DFT results

antiperovskite Mn3IrN by DFT-r2SCAN → reflectance (450 nm) 54 %, reflectance (550 nm) 53 %, reflectance (633 nm) 53 %, reflectance (650 nm) 53 %
NiPdTe4 (P2/m) by r2SCAN+rVV10 → reflectance (450 nm) 66 %, reflectance (550 nm) 72 %, reflectance (633 nm) 74 %, reflectance (650 nm) 74 %
LaRh4Ge6 (I-42m) by DFT-r2SCAN → reflectance (450 nm) 50 %, reflectance (550 nm) 52 %, reflectance (633 nm) 50 %, reflectance (650 nm) 50 %
YbCoC2 (Amm2) by DFT-r2SCAN → reflectance (450 nm) 37 %, reflectance (550 nm) 38 %, reflectance (633 nm) 44 %, reflectance (650 nm) 45 %
Pd4CuAg (P4/mmm) by DFT-r2SCAN → reflectance (450 nm) 57 %, reflectance (550 nm) 63 %, reflectance (633 nm) 66 %, reflectance (650 nm) 67 %
Ba3IrZn (P21/m) by r2SCAN+rVV10 → reflectance (450 nm) 46 %, reflectance (550 nm) 44 %, reflectance (633 nm) 42 %, reflectance (650 nm) 42 %
Hf2CoP (P21/m) by DFT-r2SCAN → reflectance (450 nm) 44 %, reflectance (550 nm) 44 %, reflectance (633 nm) 46 %, reflectance (650 nm) 47 %
YbNiCu4 (F-43m) by DFT-r2SCAN → reflectance (450 nm) 51 %, reflectance (550 nm) 71 %, reflectance (633 nm) 70 %, reflectance (650 nm) 67 %